Simulation summary

Crystal, Symmetry, Case, Theory, Remark, Result
double perovskite ZrLa2MgO6, -, "(010) facet, 8.6 Å film", HSE, -, ionization energy 6.4 eV
intermetallic CaAu2In, P63/mmc, "point defect Sn_{In}, 1 in 8", HSE, doubtful, energy of substitution 0.1 eV